First-principles data

rVV10 gives Li2IrBr6 (P-31m) a density of states within about 0.4 eV of the Fermi level of 0.638 states/eV per atom, a spin polarisation near the Fermi level of -14.19 %, a shear modulus (Hill average) of 7.55 GPa, a Young's modulus (Hill average) of 20.07 GPa, an elastic constant C11 of 43.31 GPa and an elastic constant C12 of 16.17 GPa.